Calculated properties

Within PBEsol, the MgSc$_3$Fe$_2$ (110) surface (P4/mmm) (4.4 Å thick film) is found to have a specific surface energy of 1.4 J m⁻².

Within HSE06, the Co$_3$Ni$_2$Si$_5$ (110) surface (P4/mmm) (7.9 Å thick film) (remark: doubtful: it includes the strain energy of another functional's geometry) is found to have a specific surface energy of 0.8 J m⁻².

The (100) surface of Zr4NiGe (I422) (6.5 Å film) was studied in r²SCAN, where its specific surface energy equals 2.1 J m⁻².

the Mg$_4$YCu$_2$ (10-11) surface (R-3m) (4.1 Å thick film) was studied in LDA (remark: doubtful: it includes the strain energy of another functional's geometry), where its specific surface energy equals 1.1 J m⁻².

Within PBEsol, the LaScO$_3$ (11-20) surface (P-6m2) (17.8 Å thick film) is found to have a specific surface energy of 1.7 J m⁻².

the Ce$_2$Br$_5$ (001) surface (P2$_1$/m) (13.4 Å thick film) was studied in PET-OMat-S (machine-learned potential), where its specific surface energy equals 0.1 J m⁻².

Within MACE-MPA-0 (machine-learned potential), the RbFeS$_2$ (001) surface (C2/c) (7.2 Å thick film) is found to have a specific surface energy of 0.5 J m⁻².

The (100) surface of YNiCuSi2 (I-4m2) (9.8 Å film) was studied in r²SCAN+rVV10, where its specific surface energy equals 2.1 J m⁻².

Within r²SCAN, the SrLaAuGe (110) surface (F-43m) (10.6 Å thick film) is found to have a specific surface energy of 0.7 J m⁻².

The (100) surface of Ba2YO3F (P4/nmm) (4.3 Å film) was studied in SevenNet-0 (machine-learned potential), where its specific surface energy equals 0.5 J m⁻².

Within PBEsol, the NpCu$_2$Ge$_2$ (100) surface (I4/mmm) (4.0 Å thick film) is found to have a specific surface energy of 1.6 J m⁻².

Within MACE-MPA-0 (machine-learned potential), the Sc$_5$CoNi$_4$ (110) surface (P4/mmm) (4.4 Å thick film) is found to have a specific surface energy of 1.1 J m⁻².

Within r²SCAN, the SrRh$_2$Al$_2$ (100) surface (P4/nmm) (4.3 Å thick film) is found to have a specific surface energy of 1.2 J m⁻².

Within r²SCAN, the ScTiAg$_4$ (110) surface (P4/mmm) (9.7 Å thick film) is found to have a specific surface energy of 1.2 J m⁻².

Within PBEsol, the BaSrNCl (11-20) surface (R3m) (7.9 Å thick film) is found to have a specific surface energy of 0.5 J m⁻².

the AgPSe (100) surface (Pnma) (12.3 Å thick film) was studied in HISS+SOC (remark: doubtful: it includes the strain energy of another functional's geometry), where its specific surface energy equals 0.2 J m⁻².

Within r²SCAN+D3(BJ), the (001) surface of Pd6CuAl2 (Fmmm) (6.1 Å film) is found to have a specific surface energy of 2.1 J m⁻².

Within PBEsol, the Zr$_2$FeSi$_2$ (100) surface (P4/mbm) (9.2 Å thick film) is found to have a specific surface energy of 2.3 J m⁻².

the Ga$_2$SiSe (110) surface (I-42d) (10.0 Å thick film) was studied in PBEsol, where its specific surface energy equals 0.7 J m⁻².

The (101) surface of LaSc2In3 (P4/mmm) (10.3 Å film) was studied in optB88-vdW (remark: doubtful: it includes the strain energy of another functional's geometry), where its specific surface energy equals 1.2 J m⁻².

the ScZr$_4$In (010) surface (Cmmm) (21.2 Å thick film) was studied in PBEsol, where its specific surface energy equals 2.0 J m⁻².

Within PBEsol, the (101) surface of TaMoN (P4/nmm) (8.6 Å film) is found to have a specific surface energy of 3.5 J m⁻².

the ZrTa$_3$Ga$_2$ (110) surface (Fmm2) (4.5 Å thick film) was studied in AM05 (remark: doubtful: it includes the strain energy of another functional's geometry), where its specific surface energy equals 2.2 J m⁻².

Within HISS, the (001) surface of Sr8Ca (I4/mmm) (11.8 Å film) (remark: doubtful: it includes the strain energy of another functional's geometry) is found to have a specific surface energy of 0.3 J m⁻².

Within r²SCAN+D3(BJ)-ATM, the RuIrCu (110) surface (P4/nmm) (7.6 Å thick film) is found to have a specific surface energy of 3.1 J m⁻².

the Ca$_2$NCl (11-20) surface (P6$_3$/mmc) (7.2 Å thick film) was studied in HISS (remark: doubtful: it includes the strain energy of another functional's geometry), where its specific surface energy equals 1.0 J m⁻².

Within r²SCAN, the Mg$_2$PtSn (0001) surface (P6$_3$/mmc) (16.9 Å thick film) is found to have a specific surface energy of 0.9 J m⁻².

the TlPS$_3$ (110) surface (Immm) (20.5 Å thick film) was studied in HSE06, where its specific surface energy equals 0.0 J m⁻².

the Mg$_2$NiSi (11-20) surface (P6$_3$/mmc) (4.1 Å thick film) was studied in r²SCAN, where its specific surface energy equals 1.1 J m⁻².

Within r²SCAN, the BaGa$_2$Al$_4$ (100) surface (Cmmm) (9.0 Å thick film) is found to have a specific surface energy of 0.7 J m⁻².

The (0001) surface of Au3ZnSn3 (R-3) (11.5 Å film) was studied in HSE06 (remark: doubtful: it includes the strain energy of another functional's geometry), where its specific surface energy equals 0.3 J m⁻².

the InCrO$_2$ (11-20) surface (R-3m) (4.5 Å thick film) was studied in LDA (remark: doubtful: it includes the strain energy of another functional's geometry), where its specific surface energy equals 1.8 J m⁻².